## TaNb4Mn5 in No. 123
hybrid DFT (HSE06) results
computed VBM–CBM gap: 0.00 eV

## MoCo2Ni in No. 119
PET-OMat-S (machine-learned potential) results
volume: 11.7 Å³ per atom

## Zr2Ti3NbN6 in No. 156
hybrid DFT (HSE06) results
mean density of states in a window of roughly ±0.4 eV centred on EF: 0.313 states/eV per atom

## AgLiCdSiSe3S in No. 1
DFT (PBEsol) results
formation energy per atom: -0.59 eV/atom

## Sc2Hf3ZrAl6 in No. 44
hybrid DFT (HSE06) results
computed VBM–CBM gap: 0.00 eV

## IrP2 in P21/c
N12 results
volume: 14.7 Å³ per atom

## NbIrCu4 in No. 216, Ru(Cu), on 1 of 16 sublattice sites
PET-OMat-S (machine-learned potential) results
energy of substitution: 1.03 eV

## Sc4RuCo in I422, neutral Sc-on-Co antisite, 24-atom cell, from the pure elements
SevenNet-0 (machine-learned potential) results
E_f: 0.96 eV

## MgZnS2 in No. 26, Cd(Zn), on 1 of 8 sublattice sites
hybrid DFT (HSE06) results
computed width of the largest electronic gap close to EF: 3.810 eV
computed E_gap (HOMO-LUMO): 3.810 eV

## Sc2MoO6 in P42/mnm, (001) surface, 9.3 Å film
r2SCAN+D3(BJ)-ATM results
ionisation energy: 4.84 eV

## TaPd2Cu in No. 139
r2SCAN+D3(BJ)-ATM results
mean density of states in a window of roughly ±0.4 eV centred on EF: 0.495 states/eV per atom

## Fr2CuF6 in No. 225, F(i) (q = 0), 36-atom simulation cell, with respect to the elemental phases
DFT (r2SCAN) results
remark: doubtful: the cells may differ in a second way, such as a distortion that only some of them made, so their differences needn't come from the stated change
E_f: 0.47 eV